Calculated properties

ordered Mg0.75Zn0.25SiN2 in P1, No. 1
functional: DFT-PBE
harmonic average of the effective mass of holes over crystal directions: 1.221 mₑ
mixing enthalpy with respect to Pna21 ZnSiN2 and Pna21 MgSiN2: -2.078 meV per atom

Sr3ZrHf2O9 in Cmmm, No. 65
functional: DFT (LDA)
remark: doubtful
harmonic average of the effective mass of holes over crystal directions: 1.194 mₑ